Calculated properties

Compound; System; Functional; Remark; log10 of the net turnover frequency in s⁻¹ at 150 °C, neglecting competing reactions; log10 of the net turnover frequency in s⁻¹ at 250 °C, neglecting competing reactions; log10 of the net turnover frequency in s⁻¹ at 350 °C, neglecting competing reactions; log10 of the net turnover frequency in s⁻¹ at 450 °C, neglecting competing reactions
amorphous SiO2 surface of 4.1 OH/nm² carrying the O-MoO2Br* product of the MoO2Br2 step O-H* + MoO2Br2 → O-MoO2Br* + HBr; reaction MoO2Br* + H2 → MoHO2* + HBr, 10 Pa gas pressure, 1.45 nm² cell; transition-state theory on HSE06-D3(BJ)//r2SCAN+rVV10; "not checked against measurements; no saddle was found; one patch of a glass that a learned potential made; the reference surface relaxed to a lower form; the slab has a lower form"; -10.2; -7.4; -5.5; -4.2